| Crystal | Symmetry | System | Functional | Volume [Å³ per atom] |
|---|---|---|---|---|
| CdHg2ZnTe4 | P-4m2 | +2% biaxial strain in the (110) plane | PET-OMat-S (machine-learned potential) | 35.3 |